| Compound | Space group | Functional | Result |
|---|---|---|---|
| RuCoPt2Al6 | P3m1, No. 156 | r2SCAN | DOS within ~0.2 eV of EF 0.551 states/eV per atom; G_VRH 73.14 GPa; polycrystalline Young's modulus (Hill) 190.7 GPa; elastic stiffness c11 251.8 GPa; elastic stiffness c12 112.2 GPa; elastic stiffness c13 109.3 GPa |
| CdCr2GeO6 | R3 | r2SCAN | CBM effective mass 1.48 m_e |